DFT results

Crystal	Space group	Case	Theory	Result
monoclinic NaAgNi$_2$V$_2$O$_8$	P2$_1$/m	-	r2SCAN+rVV10	shear modulus 26 GPa; Young's modulus 71 GPa
hexagonal TlScHf$_2$N$_2$	P6$_3$/mmc	-	DFT-LDA	net magnetic moment 0.00 μB per atom
triclinic SrMn$_3$InAl$_7$Te$_{16}$	P1	-	HSE06 hybrid DFT	calculated band gap 2.19 eV
Sc4InN3	P63/mmc	interstitial H	r2SCAN meta-GGA	binding energy of one added H atom 0.07 eV; volume that one added H atom takes up 2.5 Å³; change of the cell's net moment with one H atom added 0.00 μB
ScHf5N3	C2/m	-	r2SCAN meta-GGA	shear modulus 95 GPa; Young's modulus 244 GPa
hexagonal ThPd$_5$	P6/mmm	-	r2SCAN meta-GGA	density 11.67 g/cm³; energy above competing phases 81 meV/atom; cohesive energy 5.03 eV/atom; states at Fermi level 0.58 per eV per atom
hexagonal LiSr$_2$SiCl	P6$_3$/mmc	-	a learned potential, on slabs that it relaxed and DFT didn't	mean surface energy of the equilibrium shape, from slabs that a learned potential relaxed and DFT didn't 0.53 J/m²; share of the equilibrium shape on its main form of face, from slabs that a learned potential relaxed and DFT didn't 41 %; flatness of the equilibrium shape, from slabs that a learned potential relaxed and DFT didn't 1.75; elongation of the equilibrium shape, from slabs that a learned potential relaxed and DFT didn't 1; sphericity of the equilibrium shape, from slabs that a learned potential relaxed and DFT didn't 0.88
monoclinic HgInGaSe$_2$S$_2$	C2	-	r2SCAN meta-GGA	density 5.56 g/cm³; energy above competing phases 18 meV/atom; cohesive energy 3.00 eV/atom
orthorhombic CsZnScSeS$_2$	Cmc2$_1$	phosphorus-on-sulfur substitution	the study of a defect (r2SCAN, against HSE06's band edges, with one trapped carrier's self-interaction removed)	defect's formation energy in mid-gap, under the growth that favours it 0.59 eV
orthorhombic Sb$_2$SeS$_2$	Pnma	-	r2SCAN+rVV10	density 5.00 g/cm³; cohesive energy 3.20 eV/atom
monoclinic Sr$_{16}$PdZr$_7$O$_{32}$	P2/m	spin polarization neglected	r2SCAN0	volume 15.0 Å³ per atom
tetragonal BaCaCuGaO$_3$Se	P4/nmm	-	HSE06+D3	calculated least direct gap 1.94 eV; calculated band gap with spin-orbit coupling 1.86 eV; density 6.22 g/cm³; energy above competing phases 34 meV/atom
Mg6SeS5	C2/m	-	HSE06 hybrid DFT	calculated least direct gap 3.62 eV; calculated band gap with spin-orbit coupling 3.47 eV
rhombohedral In$_4$Ga$_3$O$_9$(AsO$_4$)	R$\bar{3}$	-	G0W0 from r2SCAN	calculated band gap by G0W0 3.12 eV
triclinic Y$_{11}$AgNb$_3$ReO$_{28}$	P1	-	HSE06 hybrid DFT	formation energy -3.18 eV per atom
monoclinic Cs$_3$Al$_3$Sb$_4$	P2$_1$/c	-	r2SCAN meta-GGA	formation energy -0.48 eV per atom